Computed values

Task: estimate the HSE06 result for tin lead yttrium iodide (SnPbYI7) (space group Cm).
Answer: calculated smallest valence-to-conduction band gap at the same k-point 2.775 eV

Q: What does rMGGAC give for α-cristobalite germanium dioxide (+1% biaxial strain in the (110) plane)?
A: The calculated smallest valence-to-conduction band gap at the same k-point is 4.523 eV.
Experiment gives unstrained GeO2 (rutile, P42/mnm) a band gap of 4.68 eV.